DFT results

| crystal | space group | theory | remark | result | expt. |
|---|---|---|---|---|---|
| FHMnO | Pmn21, No. 31 | a study of an altermagnet's splitting in HSE06 (with r²SCAN+U's k-mesh correction) | from a coarse k-mesh | average altermagnetic spin splitting (HSE06) 0.041 eV | - |
| FeKMo2O8 | P-3m1, No. 164 | r²SCAN+U | - | D_calc 3.48 g/cm3; formation energy with respect to competing phases -7 meV/atom | FeKMo2O8 (P-3c1): density = 3.36 g/cm³ (directly measured density) |